1. MnP-type PdSi(010) with 14.6 O atoms per nm², deposited at random and annealed, mean of 2 samples, 137 Å² surface cell: r²SCAN mean interatomic distance of bonded Pd–O pairs linking added atoms and substrate 2.23 angstrom, mean interatomic distance of bonded Si–O pairs linking added atoms and substrate 1.65 angstrom